Crystal & Space group & Case & Functional & Remark & Result \\
\hline
Cd2TeS & I-42d & electrons & HSE06 + SOC & - & Seebeck coefficient at 600 K and a carrier concentration of 1e+18 cm⁻³ -324 uV/K; Seebeck coefficient at 600 K and a carrier concentration of 1e+19 cm⁻³ -146 uV/K; Seebeck coefficient at 600 K and a carrier concentration of 1e+20 cm⁻³ -45 uV/K \\
half-Heusler yttrium platinum antimonide & - & holes & HSE06 + SOC & - & Seebeck coefficient at 600 K and a carrier concentration of 1e+18 cm⁻³ 439 uV/K; Seebeck coefficient at 600 K and a carrier concentration of 1e+19 cm⁻³ 254 uV/K; Seebeck coefficient at 600 K and a carrier concentration of 1e+20 cm⁻³ 100 uV/K \\
AgP3O8 & C2/m & holes & r²SCAN + SOC & The holes are so heavy that they may hop rather than move in bands, which the calculation assumes & Seebeck coefficient at 600 K and a carrier concentration of 1e+18 cm⁻³ 839 uV/K; Seebeck coefficient at 600 K and a carrier concentration of 1e+19 cm⁻³ 641 uV/K; Seebeck coefficient at 600 K and a carrier concentration of 1e+20 cm⁻³ 442 uV/K; Seebeck coefficient at 600 K and a carrier concentration of 1e+21 cm⁻³ 240 uV/K \\
BaCrO4 (barium chromate) & Pnma, orthorhombic & holes & HSE06 + SOC & - & Seebeck coefficient at 600 K and a carrier concentration of 1e+18 cm⁻³ 811 uV/K; Seebeck coefficient at 600 K and a carrier concentration of 1e+19 cm⁻³ 613 uV/K; Seebeck coefficient at 600 K and a carrier concentration of 1e+20 cm⁻³ 415 uV/K; Seebeck coefficient at 600 K and a carrier concentration of 1e+21 cm⁻³ 221 uV/K \\
RuAsP & Pmn21 & electrons & HSE06 + SOC & - & Seebeck coefficient at 600 K and a carrier concentration of 1e+18 cm⁻³ -590 uV/K; Seebeck coefficient at 600 K and a carrier concentration of 1e+19 cm⁻³ -393 uV/K; Seebeck coefficient at 600 K and a carrier concentration of 1e+20 cm⁻³ -207 uV/K; Seebeck coefficient at 600 K and a carrier concentration of 1e+21 cm⁻³ -69 uV/K \\
Ba2ZnF6 & Cmce & electrons & r²SCAN + SOC & - & Seebeck coefficient at 600 K and a carrier concentration of 1e+18 cm⁻³ -522 uV/K; Seebeck coefficient at 600 K and a carrier concentration of 1e+19 cm⁻³ -326 uV/K; Seebeck coefficient at 600 K and a carrier concentration of 1e+20 cm⁻³ -147 uV/K; Seebeck coefficient at 600 K and a carrier concentration of 1e+21 cm⁻³ -40 uV/K \\
TiHfS4 & P2/m, monoclinic & holes & r²SCAN + SOC & The undoped crystal's own electrons and holes change the coefficient by 10 μV/K or more up to 10¹⁹ per cm³ at 600 K and up to 10¹⁹ at 900 K, and the second set's often at heavier doping and lower temperature too. Those values hang on the gap, and on giving electrons and holes the same relaxation time. r2SCAN usually makes a gap too narrow. HSE06 gives these bands a gap of 1.08 eV & Seebeck coefficient at 600 K and a carrier concentration of 1e+18 cm⁻³ 317 uV/K; Seebeck coefficient at 600 K and a carrier concentration of 1e+19 cm⁻³ 448 uV/K; Seebeck coefficient at 600 K and a carrier concentration of 1e+20 cm⁻³ 262 uV/K; Seebeck coefficient at 600 K and a carrier concentration of 1e+21 cm⁻³ 97 uV/K \\
MgSr2P2 & Cmc21, orthorhombic & electrons & r²SCAN + SOC & - & Seebeck coefficient at 600 K and a carrier concentration of 1e+18 cm⁻³ -503 uV/K; Seebeck coefficient at 600 K and a carrier concentration of 1e+19 cm⁻³ -308 uV/K; Seebeck coefficient at 600 K and a carrier concentration of 1e+20 cm⁻³ -141 uV/K; Seebeck coefficient at 600 K and a carrier concentration of 1e+21 cm⁻³ -67 uV/K \\
MgP2O6 (magnesium metaphosphate) & C2/c, monoclinic & holes & r²SCAN + SOC & - & Seebeck coefficient at 600 K and a carrier concentration of 1e+18 cm⁻³ 760 uV/K; Seebeck coefficient at 600 K and a carrier concentration of 1e+19 cm⁻³ 562 uV/K; Seebeck coefficient at 600 K and a carrier concentration of 1e+20 cm⁻³ 363 uV/K; Seebeck coefficient at 600 K and a carrier concentration of 1e+21 cm⁻³ 160 uV/K \\
TaInSr2O6 & I4/m, tetragonal & holes & HSE06 + SOC & - & Seebeck coefficient at 600 K and a carrier concentration of 1e+18 cm⁻³ 849 uV/K; Seebeck coefficient at 600 K and a carrier concentration of 1e+19 cm⁻³ 651 uV/K; Seebeck coefficient at 600 K and a carrier concentration of 1e+20 cm⁻³ 453 uV/K; Seebeck coefficient at 600 K and a carrier concentration of 1e+21 cm⁻³ 256 uV/K \\
HoLiGe & P-62m, hexagonal & holes & r²SCAN + SOC & The undoped crystal's own electrons and holes change the coefficient by 10 μV/K or more up to 10²⁰ per cm³ at 300 K, up to 10²⁰ at 600 K and up to 10²¹ at 900 K, and the second set's often at heavier doping and lower temperature too. Those values, of which some even have their sign reversed, hang on the overlap, and on giving electrons and holes the same relaxation time. r2SCAN can close a real gap. In the DFT code and without spin-orbit coupling, HSE06 gives these bands no gap & Seebeck coefficient at 600 K and a carrier concentration of 1e+18 cm⁻³ -32 uV/K; Seebeck coefficient at 600 K and a carrier concentration of 1e+19 cm⁻³ -29 uV/K; Seebeck coefficient at 600 K and a carrier concentration of 1e+20 cm⁻³ 9 uV/K; Seebeck coefficient at 600 K and a carrier concentration of 1e+21 cm⁻³ 63 uV/K \\
ScBaS2F & P4/mmm, tetragonal & holes & HSE06 + SOC & - & Seebeck coefficient at 600 K and a carrier concentration of 1e+18 cm⁻³ 551 uV/K; Seebeck coefficient at 600 K and a carrier concentration of 1e+19 cm⁻³ 354 uV/K; Seebeck coefficient at 600 K and a carrier concentration of 1e+20 cm⁻³ 176 uV/K; Seebeck coefficient at 600 K and a carrier concentration of 1e+21 cm⁻³ 82 uV/K \\
Ga7ScN8 & Cm, monoclinic & electrons & HSE06 + SOC & - & Seebeck coefficient at 600 K and a carrier concentration of 1e+18 cm⁻³ -390 uV/K; Seebeck coefficient at 600 K and a carrier concentration of 1e+19 cm⁻³ -201 uV/K; Seebeck coefficient at 600 K and a carrier concentration of 1e+20 cm⁻³ -65 uV/K \\
elpasolite YNaRb2F6 & - & electrons & HSE06 + SOC & - & Seebeck coefficient at 600 K and a carrier concentration of 1e+18 cm⁻³ -496 uV/K; Seebeck coefficient at 600 K and a carrier concentration of 1e+19 cm⁻³ -300 uV/K; Seebeck coefficient at 600 K and a carrier concentration of 1e+20 cm⁻³ -126 uV/K \\
K2CN2 (potassium cyanamide) & C2/m, monoclinic & electrons & r²SCAN + SOC & - & Seebeck coefficient at 600 K and a carrier concentration of 1e+18 cm⁻³ -539 uV/K; Seebeck coefficient at 600 K and a carrier concentration of 1e+19 cm⁻³ -342 uV/K; Seebeck coefficient at 600 K and a carrier concentration of 1e+20 cm⁻³ -159 uV/K; Seebeck coefficient at 600 K and a carrier concentration of 1e+21 cm⁻³ -44 uV/K \\
SmN (samarium nitride) & Fm-3m, cubic & electrons & r²SCAN + SOC & The undoped crystal's own electrons and holes change the coefficient by 10 μV/K or more up to 10¹⁸ per cm³ at 300 K, up to 10¹⁹ at 600 K and up to 10²⁰ at 900 K, and the second set's often at heavier doping and lower temperature too. Those values hang on the gap, and on giving electrons and holes the same relaxation time. r2SCAN usually makes a gap too narrow. In the DFT code and without spin-orbit coupling, HSE06 gives these bands a gap of 0.65 eV & Seebeck coefficient at 600 K and a carrier concentration of 1e+18 cm⁻³ -111 uV/K; Seebeck coefficient at 600 K and a carrier concentration of 1e+19 cm⁻³ -170 uV/K; Seebeck coefficient at 600 K and a carrier concentration of 1e+20 cm⁻³ -118 uV/K \\
WMoS4 & P-3m1 & holes & HSE06 + SOC & - & Seebeck coefficient at 600 K and a carrier concentration of 1e+18 cm⁻³ 524 uV/K; Seebeck coefficient at 600 K and a carrier concentration of 1e+19 cm⁻³ 326 uV/K; Seebeck coefficient at 600 K and a carrier concentration of 1e+20 cm⁻³ 144 uV/K; Seebeck coefficient at 600 K and a carrier concentration of 1e+21 cm⁻³ 60 uV/K \\
Sn2Cd2AsP3 & C2, monoclinic & electrons & r²SCAN + SOC & The undoped crystal's own electrons and holes change the coefficient by 10 μV/K or more up to 10¹⁸ per cm³ at 900 K, and the second set's often at heavier doping and lower temperature too. Those values hang on the gap, and on giving electrons and holes the same relaxation time. r2SCAN usually makes a gap too narrow. HSE06 gives these bands a gap of 0.99 eV & Seebeck coefficient at 600 K and a carrier concentration of 1e+18 cm⁻³ -241 uV/K; Seebeck coefficient at 600 K and a carrier concentration of 1e+19 cm⁻³ -96 uV/K \\
AuAsSe & Pca21, orthorhombic & holes & r²SCAN + SOC & The undoped crystal's own electrons and holes change the coefficient by 10 μV/K or more up to 10¹⁹ per cm³ at 600 K and up to 10¹⁹ at 900 K, and the second set's often at heavier doping and lower temperature too. Those values, of which some even have their sign reversed, hang on the gap, and on giving electrons and holes the same relaxation time. r2SCAN usually makes a gap too narrow. HSE06 gives these bands a gap of 0.71 eV & Seebeck coefficient at 600 K and a carrier concentration of 1e+18 cm⁻³ 196 uV/K; Seebeck coefficient at 600 K and a carrier concentration of 1e+19 cm⁻³ 424 uV/K; Seebeck coefficient at 600 K and a carrier concentration of 1e+20 cm⁻³ 245 uV/K; Seebeck coefficient at 600 K and a carrier concentration of 1e+21 cm⁻³ 76 uV/K \\
orthorhombic samarium fluoride & - & electrons & r²SCAN + SOC & - & Seebeck coefficient at 600 K and a carrier concentration of 1e+18 cm⁻³ -774 uV/K; Seebeck coefficient at 600 K and a carrier concentration of 1e+19 cm⁻³ -576 uV/K; Seebeck coefficient at 600 K and a carrier concentration of 1e+20 cm⁻³ -378 uV/K; Seebeck coefficient at 600 K and a carrier concentration of 1e+21 cm⁻³ -183 uV/K \\
HgGeSe & P3m1 & electrons & HSE06 + SOC & - & Seebeck coefficient at 600 K and a carrier concentration of 1e+18 cm⁻³ -73 uV/K; Seebeck coefficient at 600 K and a carrier concentration of 1e+19 cm⁻³ -208 uV/K; Seebeck coefficient at 600 K and a carrier concentration of 1e+20 cm⁻³ -149 uV/K; Seebeck coefficient at 600 K and a carrier concentration of 1e+21 cm⁻³ -54 uV/K \\
Ba2Bi2S5 & C2/m & holes & r²SCAN + SOC & The undoped crystal's own electrons and holes change the coefficient by 10 μV/K or more up to 10¹⁸ per cm³ at 900 K, and the second set's often at heavier doping and lower temperature too. Those values hang on the gap, and on giving electrons and holes the same relaxation time. r2SCAN usually makes a gap too narrow. HSE06 gives these bands a gap of 1.28 eV & Seebeck coefficient at 600 K and a carrier concentration of 1e+18 cm⁻³ 644 uV/K; Seebeck coefficient at 600 K and a carrier concentration of 1e+19 cm⁻³ 447 uV/K; Seebeck coefficient at 600 K and a carrier concentration of 1e+20 cm⁻³ 261 uV/K; Seebeck coefficient at 600 K and a carrier concentration of 1e+21 cm⁻³ 127 uV/K \\
α-silicon nitride & - & electrons & r²SCAN + SOC & - & Seebeck coefficient at 600 K and a carrier concentration of 1e+18 cm⁻³ -627 uV/K; Seebeck coefficient at 600 K and a carrier concentration of 1e+19 cm⁻³ -430 uV/K; Seebeck coefficient at 600 K and a carrier concentration of 1e+20 cm⁻³ -240 uV/K; Seebeck coefficient at 600 K and a carrier concentration of 1e+21 cm⁻³ -101 uV/K \\
Ge3TeSe2 & P21/m, monoclinic & electrons & HSE06 + SOC & - & Seebeck coefficient at 600 K and a carrier concentration of 1e+18 cm⁻³ -369 uV/K; Seebeck coefficient at 600 K and a carrier concentration of 1e+19 cm⁻³ -298 uV/K; Seebeck coefficient at 600 K and a carrier concentration of 1e+20 cm⁻³ -138 uV/K; Seebeck coefficient at 600 K and a carrier concentration of 1e+21 cm⁻³ -83 uV/K \\
Ba2NO6H3 & P-62m, hexagonal & holes & r²SCAN + SOC & - & Seebeck coefficient at 600 K and a carrier concentration of 1e+18 cm⁻³ 752 uV/K; Seebeck coefficient at 600 K and a carrier concentration of 1e+19 cm⁻³ 555 uV/K; Seebeck coefficient at 600 K and a carrier concentration of 1e+20 cm⁻³ 362 uV/K; Seebeck coefficient at 600 K and a carrier concentration of 1e+21 cm⁻³ 198 uV/K \\
CoScC2 & P4/nmm, tetragonal & electrons & r²SCAN + SOC & The undoped crystal's own electrons and holes change the coefficient by 10 μV/K or more up to 10²¹ per cm³ at 300 K, up to 10²¹ at 600 K and up to 10²¹ at 900 K, and the second set's often at heavier doping and lower temperature too. Those values hang on the overlap, and on giving electrons and holes the same relaxation time. r2SCAN can close a real gap & Seebeck coefficient at 600 K and a carrier concentration of 1e+18 cm⁻³ -13 uV/K; Seebeck coefficient at 600 K and a carrier concentration of 1e+19 cm⁻³ -13 uV/K; Seebeck coefficient at 600 K and a carrier concentration of 1e+20 cm⁻³ -13 uV/K; Seebeck coefficient at 600 K and a carrier concentration of 1e+21 cm⁻³ -15 uV/K \\
TiSc2O5 & Cmc21, orthorhombic & holes & HSE06 + SOC & - & Seebeck coefficient at 600 K and a carrier concentration of 1e+18 cm⁻³ 727 uV/K; Seebeck coefficient at 600 K and a carrier concentration of 1e+19 cm⁻³ 529 uV/K; Seebeck coefficient at 600 K and a carrier concentration of 1e+20 cm⁻³ 334 uV/K; Seebeck coefficient at 600 K and a carrier concentration of 1e+21 cm⁻³ 163 uV/K \\
orthorhombic palladium diselenide & - & electrons & r²SCAN + SOC & The undoped crystal's own electrons and holes change the coefficient by 10 μV/K or more up to 10²⁰ per cm³ at 300 K, up to 10²⁰ at 600 K and up to 10²⁰ at 900 K, and the second set's often at heavier doping and lower temperature too. Those values hang on the overlap, and on giving electrons and holes the same relaxation time. r2SCAN can close a real gap. HSE06 gives these bands a gap of 0.57 eV & Seebeck coefficient at 600 K and a carrier concentration of 1e+18 cm⁻³ -39 uV/K; Seebeck coefficient at 600 K and a carrier concentration of 1e+19 cm⁻³ -48 uV/K; Seebeck coefficient at 600 K and a carrier concentration of 1e+20 cm⁻³ -109 uV/K; Seebeck coefficient at 600 K and a carrier concentration of 1e+21 cm⁻³ -79 uV/K \\
CsV3O8 (cesium trivanadate) & P21/m, monoclinic & holes & r²SCAN + SOC & The holes are so heavy that they may hop rather than move in bands, which the calculation assumes & Seebeck coefficient at 600 K and a carrier concentration of 1e+18 cm⁻³ 807 uV/K; Seebeck coefficient at 600 K and a carrier concentration of 1e+19 cm⁻³ 609 uV/K; Seebeck coefficient at 600 K and a carrier concentration of 1e+20 cm⁻³ 410 uV/K; Seebeck coefficient at 600 K and a carrier concentration of 1e+21 cm⁻³ 209 uV/K \\
BaYCuSe3 & Cmcm & electrons & r²SCAN + SOC & - & Seebeck coefficient at 600 K and a carrier concentration of 1e+18 cm⁻³ -525 uV/K; Seebeck coefficient at 600 K and a carrier concentration of 1e+19 cm⁻³ -329 uV/K; Seebeck coefficient at 600 K and a carrier concentration of 1e+20 cm⁻³ -148 uV/K \\
half-Heusler TaCoSn & F-43m & electrons & r²SCAN + SOC & The undoped crystal's own electrons and holes change the coefficient by 10 μV/K or more up to 10¹⁸ per cm³ at 900 K, and the second set's often at heavier doping and lower temperature too. Those values hang on the gap, and on giving electrons and holes the same relaxation time. HSE06 gives these bands a gap of 1.44 eV & Seebeck coefficient at 600 K and a carrier concentration of 1e+18 cm⁻³ -700 uV/K; Seebeck coefficient at 600 K and a carrier concentration of 1e+19 cm⁻³ -502 uV/K; Seebeck coefficient at 600 K and a carrier concentration of 1e+20 cm⁻³ -307 uV/K; Seebeck coefficient at 600 K and a carrier concentration of 1e+21 cm⁻³ -135 uV/K \\
SnBaGe3O9 & P-6c2, hexagonal & holes & HSE06 + SOC & - & Seebeck coefficient at 600 K and a carrier concentration of 1e+18 cm⁻³ 776 uV/K; Seebeck coefficient at 600 K and a carrier concentration of 1e+19 cm⁻³ 578 uV/K; Seebeck coefficient at 600 K and a carrier concentration of 1e+20 cm⁻³ 379 uV/K; Seebeck coefficient at 600 K and a carrier concentration of 1e+21 cm⁻³ 180 uV/K \\